Computed values

Formula	Case	Functional	Remark	Distance from Mo to its nearest atom [Å]
normal-density amorphous SiO2 prepared by bond switching with a single Mo interstitial	charge +2, mean over cells' lowest sites	DFT-r2SCAN	this method missed its lab check; the glass is a bond-switching model	2.20